formula  system  method  remark  result
amorphous In-Ga-Zn oxide (In:Ga:Zn = 2:1:1)  H on metal at an O vacancy holding one H (charge -1; with two electrons trapped on metals)  DFT-r2SCAN  such values missed their lab check, which had only other elements; a learned potential made the glass; most sites may ionize in a larger cell; some sites aren't minima in HSE06; some sites include a lasting rearrangement of the glass; most sites are probably less stable than at charge +1  unsigned quadrupolar coupling C_Q of the ²H nucleus, average of 17 sites 0.059 MHz; ²H C_Q magnitude (min. of 17 sites) 0.030 MHz; maximum magnitude of the ²H quadrupolar coupling constant C_Q over 17 sites 0.093 MHz; variability (1 SD) in the magnitude of the ²H QCC (C_Q) across 17 sites 0.019 MHz; size of the quadrupole coupling C_Q of ²H (mean over the 4 sites where it's bonded to 1 In and 1 Ga) 0.064 MHz; size of the quadrupole coupling C_Q of ²H (mean over the 5 sites where it's bonded to 1 In and 1 Zn) 0.060 MHz
amorphous 2:1:2 indium-gallium-zinc oxide  H on metal at an O vacancy holding two H (charge 0)  DFT-r2SCAN  such values missed their lab check, which had only other elements; a learned potential made the glass; some sites include a lasting rearrangement of the glass  unsigned quadrupolar coupling C_Q of the ²H nucleus, average of 8 sites 0.065 MHz; ²H C_Q magnitude (min. of 8 sites) 0.027 MHz; maximum magnitude of the ²H quadrupolar coupling constant C_Q over 8 sites 0.087 MHz; variability (1 SD) in the magnitude of the ²H QCC (C_Q) across 8 sites 0.019 MHz
amorphous In-Ga-Zn oxide (In:Ga:Zn = 5:1:6)  H on metal at an O vacancy holding one H (charge -1; with two electrons trapped on metals)  HSE06 on r2SCAN geometries  such values missed their lab check, which had only other elements; a learned potential made the glass; most sites may ionize in a larger cell; some sites aren't minima in HSE06; some sites include a lasting rearrangement of the glass; most sites are probably less stable than at charge +1  unsigned quadrupolar coupling C_Q of the ²H nucleus, average of 12 sites 0.065 MHz; ²H C_Q magnitude (min. of 12 sites) 0.037 MHz; maximum magnitude of the ²H quadrupolar coupling constant C_Q over 12 sites 0.097 MHz; variability (1 SD) in the magnitude of the ²H QCC (C_Q) across 12 sites 0.018 MHz
amorphous 5:1:3 indium-gallium-zinc oxide  hydroxyl's H at interstitial H (charge -1; with two electrons trapped on metals)  LAK on r2SCAN geometries  such values missed their lab check, which had only other elements; a learned potential made the glass; most sites may ionize in a larger cell; some sites aren't minima in HSE06; most sites include a lasting rearrangement of the glass; most sites are probably less stable than at charge +1  unsigned quadrupolar coupling C_Q of the ²H nucleus, average of 16 sites 0.199 MHz; ²H C_Q magnitude (min. of 16 sites) 0.060 MHz; maximum magnitude of the ²H quadrupolar coupling constant C_Q over 16 sites 0.275 MHz; variability (1 SD) in the magnitude of the ²H QCC (C_Q) across 16 sites 0.055 MHz; absolute ²H quadrupole coupling constant C_Q, averaged over the 6 sites where the attached O is coordinated by 2 In and 1 Zn 0.208 MHz; size of the quadrupole coupling C_Q of ²H (mean over the 3 sites where its O is bonded to 3 In) 0.224 MHz
a-InZnO (In:Zn = 2:1)  H on metal at an O vacancy holding one H (charge -1; with two electrons trapped on metals)  DFT-r2SCAN  such values missed their lab check, which had only other elements; a learned potential made the glass; most sites may ionize in a larger cell; some sites aren't minima in HSE06; most sites include a lasting rearrangement of the glass; most sites are probably less stable than at charge +1  unsigned quadrupolar coupling C_Q of the ²H nucleus, average of 4 sites 0.056 MHz; ²H C_Q magnitude (min. of 4 sites) 0.052 MHz; maximum magnitude of the ²H quadrupolar coupling constant C_Q over 4 sites 0.062 MHz; variability (1 SD) in the magnitude of the ²H QCC (C_Q) across 4 sites 0.005 MHz
amorphous In-Zn oxide (In:Zn = 1:1)  hydroxyl's H at interstitial H (charge +1)  DFT-r2SCAN  such values missed their lab check, which had only other elements; a learned potential made the glass; some sites aren't minima in HSE06; most sites include a lasting rearrangement of the glass  unsigned quadrupolar coupling C_Q of the ²H nucleus, average of 15 sites 0.210 MHz; ²H C_Q magnitude (min. of 15 sites) 0.087 MHz; maximum magnitude of the ²H quadrupolar coupling constant C_Q over 15 sites 0.295 MHz; variability (1 SD) in the magnitude of the ²H QCC (C_Q) across 15 sites 0.070 MHz; absolute ²H quadrupole coupling constant C_Q, averaged over the 5 sites where the attached O is coordinated by 2 In and 1 Zn 0.186 MHz; size of the quadrupole coupling C_Q of ²H (mean over the 4 sites where its O is bonded to 3 In) 0.220 MHz
amorphous phase of InGaZnO4 (3 K/ps quench)  H on metal at an O vacancy holding one H (charge -1; with two electrons trapped on metals)  HSE06 on r2SCAN geometries  such values missed their lab check, which had only other elements; a learned potential made the glass; some sites may ionize in a larger cell; some sites include a lasting rearrangement of the glass; most sites are probably less stable than at charge +1  unsigned quadrupolar coupling C_Q of the ²H nucleus, average of 19 sites 0.062 MHz; ²H C_Q magnitude (min. of 19 sites) 0.039 MHz; maximum magnitude of the ²H quadrupolar coupling constant C_Q over 19 sites 0.091 MHz; variability (1 SD) in the magnitude of the ²H QCC (C_Q) across 19 sites 0.016 MHz; size of the quadrupole coupling C_Q of ²H (mean over the 3 sites where it's bonded to 1 Ga) 0.086 MHz; size of the quadrupole coupling C_Q of ²H (mean over the 4 sites where it's bonded to 1 Ga and 1 Zn) 0.070 MHz
a-InGaO (In:Ga = 1:2)  H on metal at interstitial H (charge -1)  DFT-r2SCAN  such values missed their lab check, which had only other elements; a learned potential made the glass; some sites include a lasting rearrangement of the glass; most sites probably have a lower form  unsigned quadrupolar coupling C_Q of the ²H nucleus, average of 8 sites 0.076 MHz; ²H C_Q magnitude (min. of 8 sites) 0.055 MHz; maximum magnitude of the ²H quadrupolar coupling constant C_Q over 8 sites 0.089 MHz; variability (1 SD) in the magnitude of the ²H QCC (C_Q) across 8 sites 0.011 MHz
a-GaZnO (Ga:Zn = 2:1)  hydroxyl's H at interstitial H (charge -1; with two electrons trapped on metals)  LAK on r2SCAN geometries  such values missed their lab check, which had only other elements; a learned potential made the glass; most sites include a lasting rearrangement of the glass; most sites are probably less stable than at charge +1  unsigned quadrupolar coupling C_Q of the ²H nucleus, average of 6 sites 0.219 MHz; ²H C_Q magnitude (min. of 6 sites) 0.164 MHz; maximum magnitude of the ²H quadrupolar coupling constant C_Q over 6 sites 0.296 MHz; variability (1 SD) in the magnitude of the ²H QCC (C_Q) across 6 sites 0.048 MHz
amorphous 3:1:2 indium-gallium-zinc oxide  H on metal at an O vacancy holding one H (charge +1)  HSE06 on r2SCAN geometries  such values missed their lab check, which had only other elements; a learned potential made the glass; some sites aren't minima in HSE06; some sites include a lasting rearrangement of the glass  unsigned quadrupolar coupling C_Q of the ²H nucleus, average of 19 sites 0.052 MHz; ²H C_Q magnitude (min. of 19 sites) 0.033 MHz; maximum magnitude of the ²H quadrupolar coupling constant C_Q over 19 sites 0.074 MHz; variability (1 SD) in the magnitude of the ²H QCC (C_Q) across 19 sites 0.012 MHz; size of the quadrupole coupling C_Q of ²H (mean over the 4 sites where it's bonded to 2 In) 0.056 MHz; size of the quadrupole coupling C_Q of ²H (mean over the 3 sites where it's bonded to 3 In) 0.043 MHz
amorphous 4:2:3 indium-gallium-zinc oxide  hydroxyl's H at interstitial H (charge -1; with two electrons trapped on metals)  HSE06 on r2SCAN geometries  such values missed their lab check, which had only other elements; a learned potential made the glass; most sites may ionize in a larger cell; some sites include a lasting rearrangement of the glass; most sites are probably less stable than at charge +1  absolute ²H quadrupole coupling constant C_Q, averaged over the 5 sites where the attached O is coordinated by 2 In and 1 Zn 0.236 MHz; size of the quadrupole coupling C_Q of ²H (mean over the 3 sites where its O is bonded to 3 In) 0.225 MHz; absolute ²H quadrupole coupling constant C_Q, averaged over the 4 sites where the attached O is coordinated by 1 In and 2 Zn 0.255 MHz
amorphous 1:1:2 indium-gallium-zinc oxide  H on metal at an O vacancy holding one H (charge -1; with two electrons trapped on metals)  DFT-r2SCAN  such values missed their lab check, which had only other elements; a learned potential made the glass; most sites may ionize in a larger cell; most sites include a lasting rearrangement of the glass; most sites are probably less stable than at charge +1  unsigned quadrupolar coupling C_Q of the ²H nucleus, average of 13 sites 0.066 MHz; ²H C_Q magnitude (min. of 13 sites) 0.046 MHz; maximum magnitude of the ²H quadrupolar coupling constant C_Q over 13 sites 0.082 MHz; variability (1 SD) in the magnitude of the ²H QCC (C_Q) across 13 sites 0.011 MHz; size of the quadrupole coupling C_Q of ²H (mean over the 4 sites where it's bonded to 1 Ga and 1 Zn) 0.073 MHz; size of the quadrupole coupling C_Q of ²H (mean over the 4 sites where it's bonded to 1 In and 1 Zn) 0.065 MHz
amorphous In-Ga oxide (In:Ga = 1:1)  hydroxyl's H at interstitial H (charge +1)  DFT-r2SCAN  such values missed their lab check, which had only other elements; a learned potential made the glass; some sites include a lasting rearrangement of the glass  size of the quadrupole coupling C_Q of ²H (mean over the 3 sites where its O is bonded to 3 In) 0.252 MHz; absolute ²H quadrupole coupling constant C_Q, averaged over the 4 sites where the attached O is coordinated by 1 In and 1 Ga 0.185 MHz
amorphous 1:3:6 indium-gallium-zinc oxide  hydroxyl's H at an O vacancy holding two H (charge +2)  LAK on r2SCAN geometries  such values missed their lab check, which had only other elements; a learned potential made the glass; some sites aren't minima in HSE06; some sites include a lasting rearrangement of the glass  unsigned quadrupolar coupling C_Q of the ²H nucleus, average of 4 sites 0.250 MHz; ²H C_Q magnitude (min. of 4 sites) 0.222 MHz; maximum magnitude of the ²H quadrupolar coupling constant C_Q over 4 sites 0.286 MHz; variability (1 SD) in the magnitude of the ²H QCC (C_Q) across 4 sites 0.031 MHz
amorphous 1:2:1 indium-gallium-zinc oxide  hydroxyl's H at interstitial H (charge +1)  DFT-r2SCAN  such values missed their lab check, which had only other elements; a learned potential made the glass; some sites include a lasting rearrangement of the glass  unsigned quadrupolar coupling C_Q of the ²H nucleus, average of 15 sites 0.255 MHz; ²H C_Q magnitude (min. of 15 sites) 0.183 MHz; maximum magnitude of the ²H quadrupolar coupling constant C_Q over 15 sites 0.310 MHz; variability (1 SD) in the magnitude of the ²H QCC (C_Q) across 15 sites 0.036 MHz
a-GaZnO (Ga:Zn = 1:1)  H on metal at interstitial H (charge -1)  DFT-r2SCAN  such values missed their lab check, which had only other elements; a learned potential made the glass; some sites include a lasting rearrangement of the glass; most sites probably have a lower form  unsigned quadrupolar coupling C_Q of the ²H nucleus, average of 8 sites 0.057 MHz; ²H C_Q magnitude (min. of 8 sites) 0.034 MHz; maximum magnitude of the ²H quadrupolar coupling constant C_Q over 8 sites 0.079 MHz; variability (1 SD) in the magnitude of the ²H QCC (C_Q) across 8 sites 0.016 MHz
a-In2O3  H on metal at an O vacancy holding two H (charge +2)  DFT-r2SCAN  such values missed their lab check, which had only other elements; a learned potential made the glass  unsigned quadrupolar coupling C_Q of the ²H nucleus, average of 4 sites 0.045 MHz; ²H C_Q magnitude (min. of 4 sites) 0.033 MHz; maximum magnitude of the ²H quadrupolar coupling constant C_Q over 4 sites 0.052 MHz; variability (1 SD) in the magnitude of the ²H QCC (C_Q) across 4 sites 0.009 MHz